First-principles data

## Nb(110) at zero adsorbate coverage, etch step SF6(g) → 5 F (each on 3 Nb) + SF (on 3 Nb) (SF6 breaking its S-F bond), 1.23 nm² surface cell
r2SCAN+rVV10 results
Bader charge of the reacting S atom at the transition state: 3.88 e
Bader charge of the reacting F atom at the transition state: -0.70 e

## dissociation step *CCHCH₂CCCHCHC → *CCHCH₂CC + *CHCHC on the (0001) facet of Ru
optB88-vdW//rev-vdW-DF2 results
remark: not checked against measurements
reaction energy E_rxn, non-interacting separate adsorbates: 0.21 eV

## Si (space group Fd3̄m), ordered alloy with gallium at a site fraction x = 1/16 on the silicon sublattice, modeled as electrically neutral Si₁₅Ga in a F4̄3m cell
DFT (PBEsol) results
average cell edge a reduced to the host unit cell: 5.451 Å

## amorphous Al₂O₃ with 7.2×10¹⁴ OH/cm², reaction [C5H7O2]* + Mo(C6H6)2 → [C5H7O2]Mo(C6H6)* + C6H6 at a full inhibitor layer of acetylacetone (enol) (bound by Hacac + OH* → C5H7O2* + H2O; 3.6 per nm²), less one molecule per cell,, 1.11 nm² supercell
rev-vdW-DF2//r2SCAN+rVV10 results
remark: not checked against measurements; a lower path may exist; an unconfirmed saddle; one patch of a glass that a learned potential made; the slab has a lower form
activation barrier relative to the adsorbed state: 2.35 eV